First-principles data

According to DFT-r2SCAN, AgAl2 [Cmcm] has a mean atomic volume of 17 Å³ per atom. According to DFT-r2SCAN, ordered GeSe0.5S0.5 [Pmc21] has a mean atomic volume of 23 Å³ per atom.